## the reaction Hf(NH)I* → Hf(HI)N* on Hf/N-terminated HfN(100)
harmonic transition-state theory on r²SCAN+rVV10//rev-vdW-DF2 results
remark: the same calculation in rev-vdW-DF2 missed its lab check on barriers; the program warned about an electronic state
log10 k_fwd (s⁻¹) at 200 °C: -23.9
log10 k_fwd (s⁻¹) at 300 °C: -17.3
log10 k_fwd (s⁻¹) at 400 °C: -12.7
300 °C reverse rate constant, log10(k/s⁻¹): 10.4

## surface reaction Si(CH3)(OC(CH3)(CHC(CH3)(O)))(ads) → SiOC(CH3)(CHC(CH3)(O))(ads) + CH3(ads) on Cu(111)
harmonic transition-state theory on optB88-vdW//rev-vdW-DF2 results
remark: the same calculation in rev-vdW-DF2 missed its lab check on barriers
log10 k_fwd (s⁻¹) at 200 °C: -2.2
log10 k_fwd (s⁻¹) at 300 °C: 0.5
log10 k_fwd (s⁻¹) at 400 °C: 2.5
log10 of the reverse rate constant in s⁻¹ at 300 °C, per site at unit coverages: 10.8

## dissociation of adsorbed Al(C2H5)I2 into adsorbed Al(C2H5)I and an adsorbed I atom on Al-terminated γ-TiAl(110)
harmonic transition-state theory on rev-vdW-DF2 results
remark: this method missed its lab check on barriers
log10 k_fwd (s⁻¹) at 200 °C: 11.9
log10 k_fwd (s⁻¹) at 300 °C: 12.0
log10 k_fwd (s⁻¹) at 400 °C: 12.0
log10 of the reverse rate constant in s⁻¹ at 300 °C, per site at unit coverages: 11.6
common logarithm of the reaction probability per molecule striking the surface from the gas at 300 °C: 0.0

## reaction CH3CHCCCH2* → CH3CCCCH2* + H* on Ru/Si-terminated CsCl-type RuSi(110)
harmonic transition-state theory on r²SCAN+rVV10//rev-vdW-DF2 results
remark: the same calculation in rev-vdW-DF2 missed its lab check on barriers
log10 k_fwd (s⁻¹) at 200 °C: 1.3
log10 k_fwd (s⁻¹) at 300 °C: 3.4
log10 k_fwd (s⁻¹) at 400 °C: 4.9
log10 of the reverse rate constant in s⁻¹ at 300 °C, per site at unit coverages: 10.3
common logarithm of the reaction probability per molecule striking the surface from the gas at 300 °C: 0.0